RPBE on r2SCAN geometries gives a Cr<sub>Si</sub> center in Ni<sub>2</sub>Si in Pnma (element-rich limits at μ<sub>i</sub> = μ<sub>i</sub>(pure element) or where a vacancy formation energy reaches zero, other compounds neglected) (remark: not checked against measurements) a dissolution energy of Cr from bulk Cr (Ni-rich) of 0.42 eV and a dissolution energy of Cr from bulk Cr (Si-rich) of 1.96 eV. DFT-HSE06 predicts that interstitial Ru in luzonite Ga3AlAs4 in P-43m (an ordered alloy) has a d<sub>NN</sub>(Ru–Al) at q = +2 of 2.56 angstrom and a d<sub>NN</sub>(Ru–Al) at q = +1 of 2.53 angstrom. rev-vdW-DF2 gives the band of the Si-O stretch of O bonded to C and Si (mixed with the C-C stretch of CH3 bonded to C; one mode per cell) at the reacting site after the step O-H* + SiMe3(OEt) → O-SiMe2(OEt)* + CH4 on a-SiO<sub>2</sub> terminated by OH at an areal density of 4.1 nm⁻² (supercell cross-section 1.5 nm²) (remark: such values missed their lab check in r2SCAN+rVV10; one small patch, and a learned potential made the glass; the product may have lower forms) a harmonic normal-mode frequency of 915 cm^-1. DFT-r2SCAN gives interstitial H near the interface of nitrided SiO2 on Si(110) (depth 5.1 Å in amorphous SiO<sub>2</sub> measured from interface 2, 1 O bonds in the +1 charge state, 1 Si bonds in the -1 charge state, E<sub>F</sub> at VBM(Si), chemical potential from isolated H<sub>2</sub>) (remark: one site in one model; its depth differs with its charge; not checked against measurements) a formation energy (q = +1) of 0.92 eV and a formation energy (q = -1) of 1.77 eV. DFT-r2SCAN predicts that a Ga atom (with a share of the trapped electrons; neighbours O at 1.90, 1.91 and 1.97 Å; nearest metal In at 2.93 Å; 3.04 Å from the defect) at interstitial H (charge -1; as a hydroxyl; nearest metals Ga at 2.4 Å, In at 2.7 Å, Ga at 3.0 Å, Ga at 3.3 Å and Ga at 3.4 Å) in In-Ga-Zn oxide (amorphous, 1:4:1 metal atomic ratio) (remark: not checked against measurements; a learned potential made the glass; metals trap two of the electrons, and in HSE06 such forms are almost never as stable as charge +1; includes a lasting rearrangement of the glass; without the cell's charged background, about 0.2 eV higher per unit of positive charge; with the core hole its sign may differ) has an initial-state Ga 1s core-level binding energy shift relative to the Ga average in the defect-free film of 0.35 eV and a ΔE<sub>B</sub>(Ga 1s, initial state) with respect to the same site in the defect-free cell of 0.44 eV. optB88-vdW//rev-vdW-DF2 gives scission of surface-bound Ru(C2H5)F4 into surface-bound RuF4 and C2H5 on the Al/Ru termination of RuAl(110) (remark: the same calculation in rev-vdW-DF2 missed its lab check; only an estimate, as no saddle converged) a barrier height from the adsorbed reactant to the transition state of 1.35 eV. optB88-vdW on rev-vdW-DF2 geometries predicts that an ordered monolayer of the alcohol C12H26O (R-OH → RO* + ½ H2, R = dodecyl) on clean copper (100) surface (remark: this kind of calculation missed its lab check) has a coverage Γ of lowest E per molecule (tested at 3.94, 4.51 and 5.26) of 5.26 molecules/nm². transition-state theory on r2SCAN+rVV10 predicts that the reaction Ga(CH3)3(g) + H* → Ga(CH3)2* + CH4(g) (exchange with a surface group; the two bonds swap partners) at a surface Ge atom next to Si on H-saturated Si(001)-(2×1) surface (slab area 2.36 nm² per cell) (remark: not checked against measurements) has a log10 of the reaction rate per free site (s⁻¹) from the gas phase at 1 Torr and 400 °C of -2.2, a log10 of the reaction rate per free site (s⁻¹) from the gas phase at 1 Torr and 600 °C of -1.4, a log10 of the reaction rate per free site (s⁻¹) from the gas phase at 1 Torr and 800 °C of -0.8, a log10 of the reaction rate per free site (s⁻¹) from the gas phase at 1 Torr and 1000 °C of -0.4, a log10(k<sub>f</sub>/s⁻¹) at 400 °C starting from the adsorbed pre-reaction complex of 5.9 and a log10(k<sub>f</sub>/s⁻¹) at 600 °C starting from the adsorbed pre-reaction complex of 7.3. RPBE ΔSCF on r2SCAN+rVV10 geometries predicts that a C atom (in C13H17HfO; bonded to H, 2 C and Hf, and to Ru of the surface; one of 2 alike) of reacted Hf(MeCp)2Me(OMe) (split into C13H17HfO (on Ru) and CH3 (on Ru)) on bare Ru(0001) surface (surface coverage 0.63 nm⁻²) (remark: not checked against measurements; other products may be lower) has a core-level C 1s binding-energy shift (relative to C bonded to H, 2 C and Hf in gaseous Hf(MeCp)2Me(OMe), a mean over 4 such atoms, after adding the adsorbate-free surface's work function) of -0.34 eV. r2SCAN+rVV10 gives (0001)-oriented GaN with OH (θ = 0.75) and H<sub>2</sub>O (θ = 0.25) preadsorbed on separate top Ga atoms, plus HCl adsorbed at an areal density of 5.7 × 10¹⁴ cm⁻² (1.05 nm^2 surface supercell) (remark: a rebuilt layer, which a real surface needn't reach; the polar slab has an unscreened field; the starting surface has a lower form) an initial mean Bader charge on lifted surface N with 2 bonds to added H of -1.66 e, a mean Bader charge of lifted surface N bonded to 2 H from the added atoms, after modification of -1.20 e, an avg. N–Ga backbond length, pre-modification (only bonds left intact, raised surface N with 2 added H attached) of 1.945 angstrom and a mean interatomic distance r(N–Ga) in the modified structure for intact back bonds of outward-displaced surface N coordinated by 2 added H of 2.020 angstrom. r2SCAN on r2SCAN+rVV10 geometries gives reacted GaMe3 (split into C2H6Ga (on O) and CH3 (on Ga)) on pristine (010) facet of β-phase Ga<sub>2</sub>O<sub>3</sub> (surface coverage 0.73 nm⁻²) (remark: the surface is metastable, as it has a lower form; other products may be lower) a vacuum level with the adsorbate relative to that of the adsorbate-free surface of -0.40 eV. r2SCAN+rVV10 gives monoclinic (P21/c) Hf0.75Zr0.25O2 with Sc on 12.5% of the cation sites and compensating vacancies on 3.12% of the O sites (stress-free, one quasi-random Hf21Zr7Sc4O62 cell) a crystal density of 8.372 g/cm^3 and an effective phonon frequency of the polar modes of 349 cm^-1. DFT-r2SCAN predicts that polar orthorhombic (Pca21) HfO2 with Al on 6.25% of the cation sites, Gd on 6.25% of the cation sites and compensating vacancies on 3.12% of the O sites (stress-free, one quasi-random Hf28Al2Gd2O62 cell, uniform polarization reversal with oxygen crossing the cation planes, through Pbcm) (remark: not checked against measurements; the polar phase is strongly distorted) has a polarization switching barrier of 175.5 meV per formula unit, a reaction energy of polarization switching, E<sub>final</sub> − E<sub>initial</sub>, without dopant rearrangement of 24.2 meV per formula unit and a P<sub>sp</sub> (half the switching charge along c) of 85.2 μC cm⁻². DFT-r2SCAN predicts that an In atom (bonded to 5 O; to 6 O without the defect; 2.46 Å from the defect) at an O vacancy (charge 0; the missing O was bonded to 4 In; nearest metals In at 1.7 Å, In at 2.4 Å, In at 2.5 Å, In at 2.8 Å and Zn at 3.7 Å) in amorphous In-Zn oxide (In:Zn = 2:1) (remark: not checked against measurements; a learned potential made the glass; includes a lasting rearrangement of the glass; with the core hole its sign may differ) has an initial-state In 1s core-level binding energy shift relative to the In average in the defect-free film of 0.36 eV and a ΔE<sub>B</sub>(In 1s, initial state) with respect to the same site in the defect-free cell of 0.55 eV. ωB97X-D3(BJ) gives gaseous CrO(OH)Cl2I (remark: hybrids probably favor this open-shell state too much) a dipole moment of 1.85 D. HSE06 on r2SCAN geometries gives an O atom (bonded to 2 In and 1 Ga; 3.35 Å from the defect) at an O vacancy holding one H (charge +1; as H on metal; the missing O was bonded to 4 In; nearest metals In at 2.2 Å, In at 2.2 Å, In at 2.4 Å, In at 2.6 Å and In at 3.6 Å) in amorphous In-Ga oxide (In:Ga = 2:1) (remark: such values missed their lab check; a learned potential made the glass) a ¹⁷O quadrupole coupling C_Q (eQV_zz/h) of 5.92 MHz. DFT-r2SCAN gives N on O's site with added H near the interface of amorphous Al2O3 on β-Ga2O3(-201) (1.1 Å into the β-Ga2O3 from interface 1) (remark: one site in one model; not checked against measurements) a passivation reaction energy (negative if exothermic) exchanging atoms with H2 molecules (Fermi level at mid-gap of β-Ga2O3) of -1.81 eV. r2SCAN+rVV10 predicts that initially bare tetragonal SrTiO3(001), SrO-ended, after adsorbing 2.5 HF per nm² (1.21 nm² cell) has a change in the vacuum level from the unmodified surface, with potentials aligned deep in the slab of 1.62 eV. DFT-HSE06 gives Ga on As's site next to Te on As's site in zinc-blende GaAs in F-43m (charge 0, spin 1/2, about Cs symmetry, nucleus: As with 4 Ga at 2.43 to 2.49 Å, 3.96 Å from the atom with the most spin, mean of 2 alike) an eQV_zz/h at the ⁷⁵As nucleus of -22.5 MHz, a η of 0.70, a N↑ − N↓ in the atom's Voronoi cell of 0.025 electrons, a spin-up minus spin-down s occupation in the atom's PAW sphere of 0.002 electrons and a p-orbital spin population in the atom's PAW sphere of 0.015 electrons. HISS predicts that Si on Ga's site with added H near the interface of Si3N4 on the polar faces of GaN (Ga-face GaN(0001)/Si<sub>3</sub>N<sub>4</sub>, interface no. 1, 0.8 Å on the GaN side) (remark: one site in one model; one charge is only metastable; its depth differs with its charge; the same calculation in HSE06 missed its lab check) has a thermodynamic charge-state transition energy (+2/+1) from the valence band top of GaN of 4.39 eV. r2SCAN-D4//ωB97X-D3(BJ) gives the gas-phase protolysis Sc(MeCp)3 + N2H4 → Sc(NH2NH)(MeCp)2 + MeCpH (MeCpH: 1-methylcyclopentadiene) (remark: the same calculation in ωB97M-V missed its lab check on transition metals' reaction enthalpies) an enthalpy change of the reaction at 298 K of -28.9 kJ mol⁻¹. DFT-r2SCAN predicts that V_O near the GeO<sub>2</sub>/Ge(111) interface (z = 4.7 Å into a-GeO<sub>2</sub> (z = 0 at interface 1), bonding neighbors: 2 Ge) (remark: one site in one model; one charge is only metastable; the same calculation in HSE06 missed its lab check) has an E<sub>t</sub> − E<sub>v</sub> (+2/+1), Ge of -0.41 eV, an E<sub>t</sub> − E<sub>v</sub> (+2/0), Ge of -1.09 eV and an E<sub>t</sub> − E<sub>v</sub> (+1/0), Ge of -1.77 eV. PBEsol ΔSCF on HSE06 geometries predicts that a Ge atom (bonded to 3 Ge at 2.51 to 2.61 Å; 0.0 Å from the defect's centre; 0.2 Å into the Ge from the interface) at a Ge dangling bond (backed by three Ge) (charge -1; 0.2 Å into the Ge from the interface) in a stack of HfO<sub>2</sub> on (001) germanium (remark: atoms' shifts narrowly missed their lab check; one small model of the interface) has a Ge 2p binding energy shift with respect to the average in the interior of defect-free germanium of -0.79 eV, an initial-state part of ΔE<sub>B</sub>(Ge 2p) w.r.t. the mean E<sub>B</sub> of interior sites in the Ge with the defect absent of -0.82 eV and a final-state relaxation part of the Ge 2p chemical shift vs. the average line inside defect-free germanium of 0.03 eV. r2SCAN on HSE06 geometries predicts that an Os<sub>In</sub> center in cubic In<sub>2</sub>O<sub>3</sub> (charge +1, spin 1, on the In site with 6 O at a mean 2.18 Å, about Ci symmetry, nucleus: Os with 6 O at 1.99 to 2.05 Å, part of the defect and with the most spin) (remark: transition-metal guests' couplings missed their lab check; the orbital term is left out, and may be large; the isotropic part lacks core polarization; in a test radical the isotropic part was over 25% off the all-electron value) has an Os-189 anisotropic HFCC b (A∥ = a + 2b) of 32.2 MHz.